Calculated properties

| Formula | Symmetry | Functional | Remark | Extinction coefficient k at 193 nm |
|---|---|---|---|---|
| InTaO₄ | C2/m | r2SCAN meta-GGA | doubtful: two programs disagree under PBEsol | 1.276 |